Calculated properties

| crystal | symmetry | functional | average volume per atom [Å^3/atom] |
|---|---|---|---|
| Ag2Ca3Ba2 | C2/m | DFT (r2SCAN) | 38.8 |